Calculated properties

spin-polarized r2SCAN+rVV10 on geometries relaxed without spin gives a shorted metal-ferroelectric-metal structure of Pca2_1 ZrO₂(001) with N-terminated MoN(0001) as top and bottom electrodes (8 cation planes thick, NiAs-type MoN strained to fit the film, abrupt single-domain model, polarization counted from cubic fluorite) (remark: the same calculation in r2SCAN+rVV10 missed its lab check; the electrode is strained by up to 7.6%; an electrode reconstructed; includes any change in the interface's bonding) a change in the electron barrier on polarization switching (pointing away from the electrode minus toward it) of -1.48 eV.
r2SCAN+rVV10 predicts that a shorted capacitor of polar (Pca21) Hf0.5Zr0.5O2 (001) between Mo(110) electrodes (8 cation planes thick, ordered alloy, at +2% biaxial strain, bcc Mo strained to fit the film, abrupt single-domain model, polarization counted from cubic fluorite) (remark: this method missed its lab check; includes any change in the interface's bonding) has a change in the electron barrier on polarization switching (pointing away from the electrode minus toward it) of 0.11 eV, a change in the electron barrier on polarization switching (pointing away from the electrode minus toward it, scaled to a thick film) of 0.11 eV and an effective screening length of 0.010 Å.
r2SCAN+rVV10 predicts that a shorted capacitor of wurtzite Al0.67Sc0.33N (0001) between Ti-ended TiN(111) electrodes (8 cation planes thick, ordered alloy with zigzag chains of the rarer cation, rock-salt TiN strained to fit the film, abrupt single-domain model) (remark: this method missed its lab check; the electrode is strained by up to 5.6%; includes any change in the interface's bonding) has a change in the electron barrier on polarization switching (pointing away from the electrode minus toward it) of -1.04 eV, a change in the electron barrier on polarization switching (pointing away from the electrode minus toward it, scaled to a thick film) of -0.96 eV and an effective screening length of -0.040 Å.
LDA on r2SCAN+rVV10 geometries gives (0001)-oriented wurtzite-type Al₀.₆₇Sc₀.₃₃N between Re(0001) electrodes at zero bias (8 cation planes thick, ordered alloy with zigzag chains of the rarer cation, hcp Re strained to fit the film, abrupt single-domain model) (remark: the same calculation in r2SCAN+rVV10 missed its lab check; includes any change in the interface's bonding) a change in the electron barrier on polarization switching (pointing away from the electrode minus toward it) of -0.11 eV.
TASK on r2SCAN+rVV10 geometries gives a polar orthorhombic Hf₀.₅Zr₀.₅O₂(001) thin film (space group Pca2_1) with silicon-terminated CoSi₂(001) top and bottom electrodes shorted together (8 cation planes thick, ordered alloy, fluorite-type CoSi2 strained to fit the film, abrupt single-domain model, polarization counted from cubic fluorite, with 1 O removed for each outermost cation at its top interface, at the top electrode) (remark: the same calculation in r2SCAN+rVV10 missed its lab check; the electrode is strained by up to 5.1%; includes any change in the interface's bonding) a change in the electron barrier on polarization switching (pointing away from the electrode minus toward it) of 1.47 eV.
r2SCAN+rVV10 predicts that the Cr(001)/P4mm-BaTiO₃(001)/Cr(001) junction in short circuit (17 cation planes thick, ending in TiO2, bcc Cr strained to fit the film, abrupt single-domain model) (remark: this method missed its lab check; sensitive to spin; carriers spilled into the film in r2SCAN+rVV10, so barriers and fields reflect a pinned band edge, not the interface; includes any change in the interface's bonding) has a change in the electron barrier on polarization switching (pointing away from the electrode minus toward it) of 0.64 eV, a change in the electron barrier on polarization switching (pointing away from the electrode minus toward it, scaled to a thick film) of 0.93 eV and an effective screening length of 0.119 Å.
PBEsol on r2SCAN+rVV10 geometries predicts that the Ta/o-Hf₀.₅Zr₀.₅O₂/Ta stack in short circuit ((001)-oriented Pca2_1 film, (110)-oriented metal) (8 cation planes thick, ordered alloy, bcc Ta strained to fit the film, abrupt single-domain model, polarization counted from cubic fluorite) (remark: the same calculation in r2SCAN+rVV10 missed its lab check; includes any change in the interface's bonding) has a change in the electron barrier on polarization switching (pointing away from the electrode minus toward it) of -0.31 eV.
LDA on r2SCAN+rVV10 geometries gives the Pt(001)/P4mm-PbTiO₃(001)/Pt(001) junction in short circuit (17 cation planes thick, ending in PbO, fcc Pt strained to fit the film, abrupt single-domain model, with Ca in place of all the outermost cations at its top interface, at the top electrode) (remark: the same calculation in r2SCAN+rVV10 missed its lab check; carriers spilled into the film in r2SCAN+rVV10, so barriers and fields reflect a pinned band edge, not the interface; includes any change in the interface's bonding) a change in the electron barrier on polarization switching (pointing away from the electrode minus toward it) of 1.57 eV.
RPBE on r2SCAN+rVV10 geometries predicts that the Ru/o-Hf₀.₅Zr₀.₅O₂/Ru stack in short circuit ((111)-oriented Pca2_1 film, (0001)-oriented metal) (6 cation planes thick, ordered alloy, hcp Ru strained to fit the film, abrupt single-domain model, polarization counted from cubic fluorite, with 1/2 O added for each outermost cation at its top interface, at the bottom electrode) (remark: the same calculation in r2SCAN+rVV10 missed its lab check; includes any change in the interface's bonding) has a change in the electron barrier on polarization switching (pointing away from the electrode minus toward it) of -0.15 eV.
spin-polarized r2SCAN+rVV10 on geometries relaxed without spin predicts that a short-circuited SrRuO₃/PbTiO₃/SrRuO₃ (001) capacitor with a tetragonal P4mm film and SrO-terminated electrodes (17 cation planes thick, ending in TiO2, cubic perovskite SrRuO3 strained to fit the film, abrupt single-domain model, with Zr in place of all the outermost cations at its top interface, at the top electrode) (remark: the same calculation in r2SCAN+rVV10 missed its lab check; sensitive to spin; a band edge is near the Fermi level in r2SCAN+rVV10, so carriers may spill into the film; carriers spilled into the film in r2SCAN+rVV10, so barriers and fields reflect a pinned band edge, not the interface; includes any change in the interface's bonding) has a change in the electron barrier on polarization switching (pointing away from the electrode minus toward it) of 0.60 eV.
PBEsol with a finer k-mesh on r2SCAN+rVV10 geometries gives the Pd/o-HfO₂/Pd stack in short circuit ((001)-oriented Pca2_1 film, (111)-oriented metal) (8 cation planes thick, fcc Pd strained to fit the film, abrupt single-domain model, polarization counted from cubic fluorite) (remark: the same calculation in r2SCAN+rVV10 missed its lab check; the electrode is strained by up to 5.3%; an electrode reconstructed; includes any change in the interface's bonding) a change in the electron barrier on polarization switching (pointing away from the electrode minus toward it) of -0.37 eV.
PBEsol with a finer k-mesh on r2SCAN+rVV10 geometries gives the W/o-Hf₀.₅Zr₀.₅O₂/W stack in short circuit ((001)-oriented Pca2_1 film, (110)-oriented metal) (8 cation planes thick, ordered alloy, bcc W strained to fit the film, abrupt single-domain model, polarization counted from cubic fluorite, with 1/2 H added for each outermost cation at its top interface, at the top electrode) (remark: the same calculation in r2SCAN+rVV10 missed its lab check; includes any change in the interface's bonding) a change in the electron barrier on polarization switching (pointing away from the electrode minus toward it) of 0.08 eV.
TASK on r2SCAN+rVV10 geometries predicts that a short-circuited SrRuO₃/BaTiO₃/SrRuO₃ (001) capacitor with a tetragonal P4mm film and RuO₂-terminated electrodes (21 cation planes thick, ending in BaO, cubic perovskite SrRuO3 strained to fit the film, abrupt single-domain model) (remark: the same calculation in r2SCAN+rVV10 missed its lab check; sensitive to spin; a band edge is near the Fermi level in r2SCAN+rVV10, so carriers may spill into the film; includes any change in the interface's bonding) has a change in the electron barrier on polarization switching (pointing away from the electrode minus toward it) of 0.95 eV.
LDA on r2SCAN+rVV10 geometries predicts that a wurtzite-phase AlN(0001) layer between two platinum (111) contacts held at the same potential (8 cation planes thick, fcc Pt strained to fit the film, abrupt single-domain model) (remark: the same calculation in r2SCAN+rVV10 missed its lab check; an electrode reconstructed; includes any change in the interface's bonding) has a change in the electron barrier on polarization switching (pointing away from the electrode minus toward it) of 0.06 eV.
PBEsol with a finer k-mesh on r2SCAN+rVV10 geometries gives a short-circuited ZrB₂(0001)/Al₀.₇₅Sc₀.₂₅N(0001)/ZrB₂(0001) capacitor with a wurtzite film and Zr-terminated electrodes (8 cation planes thick, ordered alloy with zigzag chains of the rarer cation, AlB2-type ZrB2 strained to fit the film, abrupt single-domain model) (remark: the same calculation in r2SCAN+rVV10 missed its lab check; carriers spilled into the film in r2SCAN+rVV10, so barriers and fields reflect a pinned band edge, not the interface; includes any change in the interface's bonding) a change in the electron barrier on polarization switching (pointing away from the electrode minus toward it) of -1.71 eV.
spin-polarized r2SCAN+rVV10 on geometries relaxed without spin gives a shorted metal-ferroelectric-metal structure of Pca2_1 Hf₀.₅Zr₀.₅O₂(001) with Ti-terminated TiN(111) as top and bottom electrodes (8 cation planes thick, ordered alloy, at +2% biaxial strain, rock-salt TiN strained to fit the film, abrupt single-domain model, polarization counted from cubic fluorite) (remark: the same calculation in r2SCAN+rVV10 missed its lab check; a band edge is near the Fermi level in r2SCAN+rVV10, so carriers may spill into the film; includes any change in the interface's bonding) a change in the electron barrier on polarization switching (pointing away from the electrode minus toward it) of 0.45 eV.
TASK on r2SCAN+rVV10 geometries gives a short-circuited capacitor of tetragonal P4mm BaTiO₃(001) with TiC(001) electrodes (16 cation planes thick, ending in TiO2 below and BaO above, rock-salt TiC strained to fit the film, abrupt single-domain model, at the bottom electrode) (remark: the same calculation in r2SCAN+rVV10 missed its lab check; the electrode is strained by up to 8.2%; sensitive to the k-mesh; carriers spilled into the film in r2SCAN+rVV10, so barriers and fields reflect a pinned band edge, not the interface; includes any change in the interface's bonding) a change in the electron barrier on polarization switching (pointing away from the electrode minus toward it) of 0.97 eV.
PBEsol on r2SCAN+rVV10 geometries predicts that a shorted MIM capacitor with a wurtzite Al₀.₆₇Sc₀.₃₃N(0001) layer and SrNbO₃(001) electrodes (SrO termination) (8 cation planes thick, ordered alloy with zigzag chains of the rarer cation, cubic perovskite SrNbO3 strained to fit the film, abrupt single-domain model) (remark: the same calculation in r2SCAN+rVV10 missed its lab check; an electrode reconstructed; carriers spilled into the film in r2SCAN+rVV10, so barriers and fields reflect a pinned band edge, not the interface; includes any change in the interface's bonding) has a change in the electron barrier on polarization switching (pointing away from the electrode minus toward it) of 2.08 eV.
PBEsol with a finer k-mesh on r2SCAN+rVV10 geometries predicts that a shorted ferroelectric capacitor with P4mm PbTiO₃(001) meeting the terminal Ir plane of IrAl(001) at both interfaces (16 cation planes thick, ending in TiO2 below and PbO above, CsCl-type IrAl strained to fit the film, abrupt single-domain model, at the top electrode) (remark: the same calculation in r2SCAN+rVV10 missed its lab check; the electrode is strained by up to 8.3%; carriers spilled into the film in r2SCAN+rVV10, so barriers and fields reflect a pinned band edge, not the interface; includes any change in the interface's bonding) has a change in the electron barrier on polarization switching (pointing away from the electrode minus toward it) of -0.12 eV.
PBEsol on r2SCAN+rVV10 geometries gives the Ta/o-ZrO₂/Ta stack in short circuit ((001)-oriented Pca2_1 film, (110)-oriented metal) (8 cation planes thick, bcc Ta strained to fit the film, abrupt single-domain model, polarization counted from cubic fluorite) (remark: the same calculation in r2SCAN+rVV10 missed its lab check; includes any change in the interface's bonding) a change in the electron barrier on polarization switching (pointing away from the electrode minus toward it) of -0.16 eV.
LDA on r2SCAN+rVV10 geometries gives a shorted capacitor of wurtzite Al0.67Sc0.33N (0001) on Pt(111) and under Al(111) (8 cation planes thick, ordered alloy with zigzag chains of the rarer cation, fcc Pt and fcc Al strained to fit the film, abrupt single-domain model, at the bottom electrode) (remark: the same calculation in r2SCAN+rVV10 missed its lab check; an electrode reconstructed; includes any change in the interface's bonding) a change in the electron barrier on polarization switching (pointing away from the electrode minus toward it) of -0.49 eV.
TASK on r2SCAN+rVV10 geometries predicts that a short-circuited RhAl(001)/Al₀.₆₇Sc₀.₃₃N(0001)/RhAl(001) capacitor with a wurtzite film and Al-terminated electrodes (8 cation planes thick, ordered alloy with zigzag chains of the rarer cation, CsCl-type RhAl strained to fit the film, abrupt single-domain model) (remark: the same calculation in r2SCAN+rVV10 missed its lab check; the electrode is strained by up to 5.3%; includes any change in the interface's bonding) has a change in the electron barrier on polarization switching (pointing away from the electrode minus toward it) of -1.27 eV.
r2SCAN+rVV10 gives the Ti/o-ZrO₂/Ti stack in short circuit ((111)-oriented Pca2_1 film, (0001)-oriented metal) (6 cation planes thick, hcp Ti strained to fit the film, single domain, polarization counted from cubic fluorite) (remark: this method missed its lab check; the electrode is strained by up to 7.4%; an electrode reconstructed; an interface reacted; includes any change in the interface's bonding) a change in the electron barrier on polarization switching (pointing away from the electrode minus toward it) of -0.10 eV, a change in the electron barrier on polarization switching (pointing away from the electrode minus toward it, scaled to a thick film) of -0.09 eV and an effective screening length of -0.013 Å.
PBEsol on r2SCAN+rVV10 geometries predicts that the Al/o-Hf₀.₅Zr₀.₅O₂/Al stack in short circuit ((001)-oriented Pca2_1 film, (111)-oriented metal) (8 cation planes thick, ordered alloy, fcc Al strained to fit the film, abrupt single-domain model, polarization counted from cubic fluorite) (remark: the same calculation in r2SCAN+rVV10 missed its lab check; the electrode is strained by up to 6.9%; includes any change in the interface's bonding) has a change in the electron barrier on polarization switching (pointing away from the electrode minus toward it) of -0.02 eV.
TASK on r2SCAN+rVV10 geometries predicts that (0001)-oriented wurtzite-type AlN between Ru(0001) electrodes at zero bias (12 cation planes thick, hcp Ru strained to fit the film, abrupt single-domain model) (remark: the same calculation in r2SCAN+rVV10 missed its lab check; sensitive to the k-mesh; includes any change in the interface's bonding) has a change in the electron barrier on polarization switching (pointing away from the electrode minus toward it) of -0.14 eV.
LDA on r2SCAN+rVV10 geometries predicts that a shorted capacitor of tetragonal (P4mm) KNbO3 (001) between Pt(001) electrodes (17 cation planes thick, ending in NbO2, fcc Pt strained to fit the film, abrupt single-domain model) (remark: the same calculation in r2SCAN+rVV10 missed its lab check; sensitive to the k-mesh; carriers spilled into the film in r2SCAN+rVV10, so barriers and fields reflect a pinned band edge, not the interface; includes any change in the interface's bonding) has a change in the electron barrier on polarization switching (pointing away from the electrode minus toward it) of 0.45 eV.
TASK on r2SCAN+rVV10 geometries predicts that a wurtzite-phase AlN(0001) layer between two iridium (001) contacts held at the same potential (8 cation planes thick, fcc Ir strained to fit the film, abrupt single-domain model) (remark: the same calculation in r2SCAN+rVV10 missed its lab check; includes any change in the interface's bonding) has a change in the electron barrier on polarization switching (pointing away from the electrode minus toward it) of -0.59 eV.
LDA on r2SCAN+rVV10 geometries gives the Cr(001)/P4mm-PbTiO₃(001)/Cr(001) junction in short circuit (17 cation planes thick, ending in PbO, bcc Cr strained to fit the film, abrupt single-domain model) (remark: the same calculation in r2SCAN+rVV10 missed its lab check; carriers spilled into the film in r2SCAN+rVV10, so barriers and fields reflect a pinned band edge, not the interface; includes any change in the interface's bonding) a change in the electron barrier on polarization switching (pointing away from the electrode minus toward it) of -0.15 eV.
LDA on r2SCAN+rVV10 geometries gives a polar orthorhombic HfO₂(001) thin film (space group Pca2_1) with nickel-terminated NiSi₂(001) top and bottom electrodes shorted together (8 cation planes thick, fluorite-type NiSi2 strained to fit the film, abrupt single-domain model, polarization counted from cubic fluorite) (remark: the same calculation in r2SCAN+rVV10 missed its lab check; the electrode is strained by up to 6.7%; includes any change in the interface's bonding) a change in the electron barrier on polarization switching (pointing away from the electrode minus toward it) of -0.12 eV.
RPBE on r2SCAN+rVV10 geometries predicts that a shorted capacitor of tetragonal (P4mm) BaTiO3 (001) between LaO-ended LaNiO3(001) electrodes (17 cation planes thick, ending in TiO2, cubic perovskite LaNiO3 strained to fit the film, abrupt single-domain model) (remark: the same calculation in r2SCAN+rVV10 missed its lab check; carriers spilled into the film in r2SCAN+rVV10, so barriers and fields reflect a pinned band edge, not the interface; includes any change in the interface's bonding) has a change in the electron barrier on polarization switching (pointing away from the electrode minus toward it) of 0.82 eV.
PBEsol on r2SCAN+rVV10 geometries predicts that a shorted metal-ferroelectric-metal structure of Pca2_1 HfO₂(001) with N-terminated NbN(111) as top and bottom electrodes (8 cation planes thick, rock-salt NbN strained to fit the film, abrupt single-domain model, polarization counted from cubic fluorite) (remark: the same calculation in r2SCAN+rVV10 missed its lab check; an electrode reconstructed; includes any change in the interface's bonding) has a change in the electron barrier on polarization switching (pointing away from the electrode minus toward it) of -0.91 eV.
PBEsol on r2SCAN+rVV10 geometries predicts that a shorted capacitor of polar (Pca21) Hf0.5Zr0.5O2 (001) between Ag(111) electrodes (8 cation planes thick, ordered alloy, fcc Ag strained to fit the film, abrupt single-domain model, polarization counted from cubic fluorite) (remark: the same calculation in r2SCAN+rVV10 missed its lab check; includes any change in the interface's bonding) has a change in the electron barrier on polarization switching (pointing away from the electrode minus toward it) of -0.15 eV.